NbReS₄, two-dimensional crystal by DFT (r2SCAN) => electron affinity 4.48 eV
W3ReS8 in Pmm2 by r2SCAN+D3(BJ) => density of states within about 0.4 eV of the Fermi level 0.211 states/eV per atom
monoclinic Al₅BN₃P₃ in #8 by DFT (LDA) => volume 13.5 Å³ per atom
monoclinic PtSe₂TaTe₂ in #6 by PBE+D3(BJ) => density of states within about 0.2 eV of the Fermi level 0.588 states/eV per atom
orthorhombic HfO₄Zr in #59 by r2SCAN+D3(BJ)-ATM => theoretical band gap 4.78 eV
hexagonal CNa₆Se in #187 by DFT (PBEsol) => density 2.125 g/cm³, mean distance to the nearest neighbour 2.658 Å, lattice constant a 4.862 Å, lattice constant c 8.741 Å, mean distance from the Na site to its first shell of neighbours 2.865 Å
monoclinic Ge₃N₈Si₃ in #5 by DFT (PBEsol) => lattice constant a 9.399 Å, lattice constant b 6.663 Å, lattice constant c 6.601 Å, density 4.662 g/cm³, mean distance to the nearest neighbour 1.769 Å, β of the conventional cell 134.5 °
B2NSb in R3m by PET-OMAD-S (machine-learned potential) => formation energy 0.62 eV per atom
orthorhombic AgCdCu in #74 by DFT (PBEsol) => density 9.591 g/cm³, mean distance to the nearest neighbour 2.659 Å, lattice constant a 4.958 Å, lattice constant b 5.532 Å, lattice constant c 7.166 Å, mean distance from the Cd site to its 16 nearest neighbours 3.077 Å
hexagonal O₂SY₂ by DFT (PBE) => mean electron effective mass 0.68 electron masses
orthorhombic CdS₅ in #31 by PBE+D3(BJ) => density 2.720 g/cm³, mean distance to the nearest neighbour 2.147 Å, lattice constant a 7.171 Å, lattice constant b 6.838 Å, lattice constant c 6.791 Å, mean distance from the S site to its first shell of neighbours 2.102 Å
hexagonal Cu₃Sn in #194, +3% uniaxial strain along [1-100] by DFT (PBEsol) => lowest optical phonon at the zone centre (negative if imaginary) 81.86 cm⁻¹